Calculated properties

a-AlLaON (33.4 at.% Al, 8.9 at.% La, 46.2 at.% O and 11.5 at.% N); DFT (r2SCAN) (remark: a learned potential made the glass); DC dielectric constant 13.0
a-ZrLaAlSiON (25.4 at.% Zr, 6.4 at.% La, 4.8 at.% Al, 3.2 at.% Si, 33.2 at.% O and 27.1 at.% N); r2SCAN+rVV10 (remark: a learned potential made the glass); density ρ 5.299 g/cm3; Young's modulus (Y) 134 GPa; cation coordination number (mean) 5.66; bond length (mean) 2.174 Å; formation energy -2.64 eV/atom
amorphous Si55H45 at 1.691 g/cm³; r2SCAN with HSE06's shift (remark: a learned potential made the glass; this method failed a lab check: refractive index); n at 633 nm 2.776
amorphous Sb20Ge18Te62; r2SCAN+rVV10 (remark: a learned potential made the glass); density ρ 5.685 g/cm3; Young's modulus (Y) 21.9 GPa; average number of nearest neighbors per atom 2.76; bond length (mean) 2.808 Å; formation energy 0.0267 eV/atom
a-Si3N2 (2.604 g/cm3); r2SCAN+rVV10 (remark: a learned potential made the glass); Young's modulus (Y) 180 GPa; average number of nearest neighbors per atom 3.58; bond length (mean) 1.958 Å; formation energy -0.618 eV/atom; mean normal stress (positive in compression) -3.0 GPa
amorphous hafnium silicon strontium oxide (Si/(Hf+Si+Sr) = 0.24, Sr/(Hf+Si+Sr) = 0.06); DFT (r2SCAN) (remark: a learned potential made the glass); DC dielectric constant 13.6
amorphous zinc gallium aluminum tin oxide (Ga/(Zn+Ga+Al+Sn) = 0.27, Al/(Zn+Ga+Al+Sn) = 0.17, Sn/(Zn+Ga+Al+Sn) = 0.16); r2SCAN+rVV10 (remark: a learned potential made the glass); density ρ 5.260 g/cm3; Young's modulus (Y) 118 GPa; cation coordination number (mean) 4.58; bond length (mean) 1.943 Å; formation energy -2.04 eV/atom
a-Si3N (2.448 g/cm3); r2SCAN+rVV10 (remark: a learned potential made the glass); Young's modulus (Y) 141 GPa; average number of nearest neighbors per atom 3.73; bond length (mean) 2.122 Å; formation energy -0.269 eV/atom; mean normal stress (positive in compression) -1.9 GPa
a-Ge-Se-Sb (33 at.% Se and 29 at.% Sb, balance Ge); r2SCAN+rVV10 (remark: a learned potential made the glass); density ρ 5.320 g/cm3; Young's modulus (Y) 34.7 GPa; average number of nearest neighbors per atom 3.11; bond length (mean) 2.598 Å; formation energy -0.0182 eV/atom
a-HfZrON (34.8 at.% Hf, 1.8 at.% Zr, 43.7 at.% O and 19.7 at.% N); r2SCAN with HSE06's shift (remark: a learned potential made the glass); theoretical optical gap E_opt from Tauc extrapolation 3.56 eV; n at 633 nm 2.348
amorphous silicon aluminum boron lanthanum oxide (Al/(Si+Al+B+La) = 0.23, B/(Si+Al+B+La) = 0.09, La/(Si+Al+B+La) = 0.06); DFT (r2SCAN) (remark: a learned potential made the glass); DC dielectric constant 5.37
a-Ge-Te-O (cation ratio Ge:Te = 48:52); r2SCAN with HSE06's shift (remark: a learned potential made the glass); theoretical optical gap E_opt from Tauc extrapolation 3.96 eV; n at 633 nm 1.954